Calculated properties

MgAu2O4 (I41), species: H2
functional: DFT-r2SCAN
energy release (−ΔE) on reactive uptake of H2: 3.06 eV per molecule
relative mass taken up as H2 in the first step: 0.21 %